First-principles data

Ag2ZnO2 (P2_1/c), +1% biaxial strain in the (100) plane by PET-OMat-S (machine-learned potential) → energy relative to the unstrained structure 0.969 meV atom⁻¹, ⟨σ∥⟩ (tension positive) 1.046 GPa
Cs2MnFeS4 (Imm2), -1% biaxial strain in the (001) plane by PET-OMat-S (machine-learned potential) (remark: not the ground state) → energy relative to the unstrained structure 0.513 meV atom⁻¹, ⟨σ∥⟩ (tension positive) -0.290 GPa
Sn3GeO8 (P2), +1% uniaxial strain along [010] by MACE-MPA-0 (machine-learned potential) → energy relative to the unstrained structure 0.702 meV atom⁻¹, σ_uniaxial (tensile > 0) 1.940 GPa
LiCo2S2O2 (Cm), +0.8% biaxial strain in the (001) plane by DFT (PBEsol) → energy relative to the unstrained structure 0.576 meV atom⁻¹, ⟨σ∥⟩ (tension positive) 1.207 GPa
ordered InSe0.75S0.25 (Pm-3m), +3% uniaxial strain along [111], other dimensions held by r2SCAN meta-GGA (remark: doubtful) → energy relative to the unstrained structure 5.003 meV atom⁻¹
CdZnSn2O6 (R3), -1.5% biaxial strain in the (10-10) plane by SevenNet-l3i5 (machine-learned potential) → energy relative to the unstrained structure 3.433 meV atom⁻¹, ⟨σ∥⟩ (tension positive) -2.923 GPa
KLaTe2 (R-3m), +1% uniaxial strain along [1-100] by DFT (PBE) → energy relative to the unstrained structure 0.445 meV atom⁻¹, σ_uniaxial (tensile > 0) 0.372 GPa
VNbCN (P3m1), +3% biaxial strain in the (11-20) plane, other dimensions held by PET-OMat-S (machine-learned potential) → energy relative to the unstrained structure 35.85 meV atom⁻¹, ⟨σ∥⟩ (tension positive) 17.86 GPa
GeSi2 (C2/m), -4.5% biaxial strain in the (001) plane, other dimensions held by SevenNet-0 (machine-learned potential) → energy relative to the unstrained structure 55.03 meV atom⁻¹, ⟨σ∥⟩ (tension positive) -10.09 GPa
Mg2TiGeO6 (R3), -1.6% biaxial strain in the (0001) plane by MACE-MPA-0 (machine-learned potential) → energy relative to the unstrained structure 6.627 meV atom⁻¹, ⟨σ∥⟩ (tension positive) -6.502 GPa
CaHfNi2C2 (P-4m2), -3% biaxial strain in the (001) plane, other dimensions held by PET-OMat-S (machine-learned potential) → energy relative to the unstrained structure 33.33 meV atom⁻¹, ⟨σ∥⟩ (tension positive) -12.97 GPa
CdSnO3 (R32), +1.5% biaxial strain in the (0001) plane by MACE-MPA-0 (machine-learned potential) → energy relative to the unstrained structure 5.043 meV atom⁻¹, ⟨σ∥⟩ (tension positive) 4.012 GPa
BaSrHfSnO6 (F-43m), +1.5% uniaxial strain along [110], other dimensions held by PET-OMat-S (machine-learned potential) → energy relative to the unstrained structure 2.670 meV atom⁻¹, σ_uniaxial (tensile > 0) 3.886 GPa
InGaAl2O6 (R3), +3% uniaxial strain along [11-20] by MACE-MPA-0 (machine-learned potential) → energy relative to the unstrained structure 7.505 meV atom⁻¹, σ_uniaxial (tensile > 0) 8.010 GPa
InAl4GaN6 (P3m1), +3% biaxial strain in the (10-10) plane by PET-OMAD-S (machine-learned potential) → energy relative to the unstrained structure 21.89 meV atom⁻¹, ⟨σ∥⟩ (tension positive) 9.980 GPa
alpha-manganese telluride (P6_3/mmc), -0.5% uniaxial strain along [1-100] by MACE-MPA-0 (machine-learned potential) → energy relative to the unstrained structure 0.082 meV atom⁻¹, σ_uniaxial (tensile > 0) -0.225 GPa
Cd6TeS3Se2 (Cm), +0.5% biaxial strain in the (001) plane by Stillinger-Weber (force field) → energy relative to the unstrained structure 0.438 meV atom⁻¹, ⟨σ∥⟩ (tension positive) 0.518 GPa
Ag3Cu2NiSn2 (Pmm2), -1% biaxial strain in the (010) plane by DFT (PBEsol) (remark: doubtful) → energy relative to the unstrained structure 1.761 meV atom⁻¹
orthorhombic antimony trioxide (Pccn), +1.5% biaxial strain in the (001) plane by MACE-MPA-0 (machine-learned potential) → energy relative to the unstrained structure 1.415 meV atom⁻¹, ⟨σ∥⟩ (tension positive) 0.789 GPa
Ba2SrPbO (P4/mmm), +2.4% biaxial strain in the (001) plane by PET-MAD-S 1.6 (machine-learned potential) → energy relative to the unstrained structure 8.068 meV atom⁻¹, ⟨σ∥⟩ (tension positive) 1.715 GPa
Co3NiSi8 (Pmmm), +3% biaxial strain in the (001) plane by GFN1-xTB (tight binding) → energy relative to the unstrained structure 13.96 meV atom⁻¹, ⟨σ∥⟩ (tension positive) 4.415 GPa
Hf3NbTi2C6 (C2/m), +1% biaxial strain in the (001) plane by PET-MAD-S 1.6 (machine-learned potential) → energy relative to the unstrained structure 3.546 meV atom⁻¹, ⟨σ∥⟩ (tension positive) 4.917 GPa
rutile germanium dioxide, +0.8% biaxial strain in the (001) plane by DFT (PBE) → energy relative to the unstrained structure 0.951 meV atom⁻¹, ⟨σ∥⟩ (tension positive) 2.338 GPa
ferroelectric LiTaO3 (R3c), +2.4% biaxial strain in the (0001) plane by DFT (PBE) → energy relative to the unstrained structure 8.433 meV atom⁻¹, ⟨σ∥⟩ (tension positive) 4.964 GPa
SnTiC2 (R-3m), -2.4% biaxial strain in the (0001) plane by PET-OMat-S (machine-learned potential) → energy relative to the unstrained structure 16.14 meV atom⁻¹, ⟨σ∥⟩ (tension positive) -9.341 GPa
ordered W0.5Mo0.5O3 (P4mm), -1% biaxial strain in the (001) plane by MACE-MPA-0 (machine-learned potential) → energy relative to the unstrained structure 3.357 meV atom⁻¹, ⟨σ∥⟩ (tension positive) -3.675 GPa
ZrTiSiGe (Pmm2), +3% uniaxial strain along [100], other dimensions held by PET-OMat-S (machine-learned potential) → energy relative to the unstrained structure 9.750 meV atom⁻¹, σ_uniaxial (tensile > 0) 5.767 GPa
Sr2TiVO6 (P4/mmm), +0.8% biaxial strain in the (100) plane by MACE-MPA-0 (machine-learned potential) → energy relative to the unstrained structure 1.572 meV atom⁻¹, ⟨σ∥⟩ (tension positive) 2.565 GPa
HgCdSeTe (Pmm2), -4.5% biaxial strain in the (010) plane, other dimensions held by DFT (PBEsol) → energy relative to the unstrained structure 45.82 meV atom⁻¹, ⟨σ∥⟩ (tension positive) -5.565 GPa
zinc-blende gallium arsenide, -1.5% biaxial strain in the (001) plane by DFT (PBE) → energy relative to the unstrained structure 3.719 meV atom⁻¹, ⟨σ∥⟩ (tension positive) -1.690 GPa
silver carbonate (Ag2CO3) (P2_1/m), +3% biaxial strain in the (100) plane by DFT (PBEsol) → energy relative to the unstrained structure 7.541 meV atom⁻¹, ⟨σ∥⟩ (tension positive) 3.153 GPa
ordered Hf0.25Ti0.75O2 (P2/m), +1.2% biaxial strain in the (001) plane by DFT (PBE) → energy relative to the unstrained structure 2.996 meV atom⁻¹, ⟨σ∥⟩ (tension positive) 3.720 GPa